At the HSE06 hybrid DFT level, Hf3ZrNb2N6 (P-6m2) shows an average DOS within approximately ±0.4 eV of the Fermi level of 0.270 states/eV per atom. At the GGA-PBEsol level, MnFe5Ni4 (Pmmm) (remark: doubtful) shows an E_form of -0.04 eV atom⁻¹. At the r2SCAN meta-GGA level, neutral Zn_Hf in YHf2Zn6 (P6/mmm) (27-atom cell, from the pure elements) shows an E_f of 1.49 eV. According to r2SCAN meta-GGA, a (11-20) slab of BaMgCu2 (P63/mmc) (9.0 Å film) has an electron work function of 2.87 eV. According to r2SCAN meta-GGA, TaNb2Mo2W (C2/m) has an average DOS within approximately ±0.4 eV of the Fermi level of 0.704 states/eV per atom and a mixing energy relative to TaNb2Mo3 and TaNb2W3 in the P2/m structure of -0.701 meV/atom. According to GGA-PBEsol, a (10-10) slab of ZrIrP (P-62m) (5.5 Å film) has an electron work function of 3.64 eV. According to r2SCAN meta-GGA, neutral V_Ni in CoNiGe4 (Fmmm) (24-atom cell) has an average DOS within approximately ±0.4 eV of the Fermi level of 0.384 states/eV per atom. According to GGA-PBEsol, Re_V in alpha-Zn3V2O8 (1 in 4) has a substitution energy of 5.02 eV. At the r2SCAN meta-GGA level, a (11-20) slab of SrGeF6 (R-3m) (3.6 Å film) shows a calculated energy gap of 7.08 eV. According to DFT-LDA, TiTaCr4 (F-43m) has an average DOS within approximately ±0.4 eV of the Fermi level of 0.833 states/eV per atom. According to GGA-PBEsol, IrSn4 (P4/nbm) has a bulk modulus K of 83 GPa. According to GGA-PBEsol, B_C (next to 2 Ta and 4 Ti) in Ti5Ta3C4 (Cm) (1 in 8) has a substitution energy of 0.98 eV.